Calculated properties

compound	space group	theory	ρ_calc [g/cm3]	mean nearest-neighbour (NN) spacing [Å]	cell parameter a [Å]	length of lattice vector c [Å]	Pb-site bond length averaged over the 6 nearest neighbours [Å]
Ba2PbSnSe6	P4/mmm	DFT-PBEsol	5.824	2.851	5.352	10.69	2.710